First-principles data

Pt6Ni5P (Immm) / HSE06 hybrid DFT / density of states within about 0.4 eV of the Fermi level 0.265 states/eV per atom / spin polarisation near the Fermi level -28.78 % / largest spin moment on one atom 1.358 μB
Sc4BiAsSe2 (P2/m) / HSE06 hybrid DFT / density of states within about 0.4 eV of the Fermi level 0.352 states/eV per atom
Y4Rh3Pt (P4/mmm), neutral rhodium-site vacancy (site 3 of 3), 32 atoms per supercell / r2SCAN+SOC / density of states within about 0.4 eV of the Fermi level 0.479 states/eV per atom
Zr2Pt2Se7Te (P3m1) / r2SCAN+D3(BJ) / density of states within about 0.4 eV of the Fermi level 0.187 states/eV per atom
LaAgSb2 (P4/nmm), neutral B interstitial, 32-atom cell / rev-vdW-DF2 (remark: doubtful) / density of states within about 0.4 eV of the Fermi level 0.215 states/eV per atom
Ni6AuAg3In2 (P3m1), neutral antisite gold on the indium sublattice (13-fold site), 36 atoms per supercell / r2SCAN meta-GGA / density of states within about 0.4 eV of the Fermi level 1.023 states/eV per atom
Pd9Ag2Sn (P4/mmm) / DFT (PBEsol) / density of states within about 0.4 eV of the Fermi level 0.846 states/eV per atom
Pd8TaIn7 (Cmmm), dopant pair: middle / DFT (PBEsol) / density of states within about 0.4 eV of the Fermi level 0.434 states/eV per atom
NbSnPt2S8 (C2/m), neutral interstitial tin, 24 atoms per supercell / HSE12s (remark: doubtful: the average over energy may be far from the value at the Fermi level itself, and can even change the other way) / density of states within about 0.4 eV of the Fermi level 0.255 states/eV per atom
La2Co3Ir3Rh4 (Imm2) / DFT (PBEsol) / density of states within about 0.4 eV of the Fermi level 1.439 states/eV per atom / spin polarisation near the Fermi level -31.33 % / largest spin moment on one atom 1.339 μB / energy of mixing from LaIr3Rh2 and LaCo3Rh2 in the P6/mmm structure -8.195 meV/atom
NbVMo2Pt8 (Fmmm) / rSCAN / density of states within about 0.4 eV of the Fermi level 0.598 states/eV per atom
MgNi (P63/mmc), neutral C interstitial, 36-atom cell / DFT (PBEsol) / density of states within about 0.4 eV of the Fermi level 0.639 states/eV per atom
Cu4In3Sn (Pmm2) / OFR2 / density of states within about 0.4 eV of the Fermi level 0.319 states/eV per atom
Ge2Si7C (R3m), neutral Si vacancy (site 5 of 7), 30-atom cell / HSE06 hybrid DFT / density of states within about 0.4 eV of the Fermi level 0.178 states/eV per atom
Sr2Rh3Sn (R-3m), neutral Rh vacancy, 24-atom cell / r2SCAN meta-GGA / density of states within about 0.4 eV of the Fermi level 0.561 states/eV per atom
MgYZn4 (P6/mmm), aluminum substituting for magnesium, 1/6 substitution / r2SCAN-L / density of states within about 0.4 eV of the Fermi level 0.448 states/eV per atom
Sr2Pt3PdAl4 (P-4m2), neutral strontium-site vacancy, 30 atoms per supercell / rMGGAC / density of states within about 0.4 eV of the Fermi level 0.440 states/eV per atom
CoPd (Pmma) / r2SCAN meta-GGA / density of states within about 0.4 eV of the Fermi level 0.814 states/eV per atom / spin polarisation near the Fermi level -69.33 % / largest spin moment on one atom 2.186 μB / energy of mixing from Co and Pd in the P63/mmc structure -4.001 meV/atom; vs measured: CoPd (phase not stated): ordered moment 1.97 μB (for Co, neutron diffraction)
ScTiCu4GaAl (P4/mmm) / r2SCAN meta-GGA / density of states within about 0.4 eV of the Fermi level 0.295 states/eV per atom
SrAg2Al5 (Immm), copper substituting for silver, 1/8 substitution / r2SCAN+D3(BJ)-ATM / density of states within about 0.4 eV of the Fermi level 0.267 states/eV per atom
HfZr5TiN7 (Cm), C substituting for N (site 6 of 7), 1 in 21 / DFT (PBEsol) / density of states within about 0.4 eV of the Fermi level 0.329 states/eV per atom
Na3N (Pm-3m), neutral nitrogen-site vacancy, 32 atoms per supercell / DFT (PBEsol) / density of states within about 0.4 eV of the Fermi level 0.248 states/eV per atom
Ba3In4Ge2 (C2/m), neutral In vacancy (next to 1 Ge and 2 In), 27-atom cell / HSE06 hybrid DFT / density of states within about 0.4 eV of the Fermi level 0.284 states/eV per atom
cubic Ti2C, yttrium substituting for titanium, 12.5% Y-doped / N12 / density of states within about 0.4 eV of the Fermi level 0.675 states/eV per atom